Calculated properties

Q: What does PBEsol give for Li₂Al [Cmcm] (at the lattice parameters of Li₂Ga)?
A: The mean distance to the nearest neighbour is 2.633 Å and the mean distance from the Al site to its 14 nearest neighbours is 2.861 Å.

Task: estimate the r2SCAN result for WRu [Pmma].
Answer: volume 14.7 Å³ per atom

Q: What does MACE-MPA-0+D3(BJ) (machine-learned potential) give for NaCa₂AsO [P4/mmm]?
A: The volume is 19.2 Å³ per atom.

Q: What does PBEsol give for MgCdSTe [R3m]?
A: The shear modulus (Hill average) is 14.95 GPa, the Young's modulus (Hill average) is 40.41 GPa, the elastic constant C11 is 72.11 GPa, the elastic constant C12 is 35.20 GPa and the elastic constant C13 is 30.05 GPa.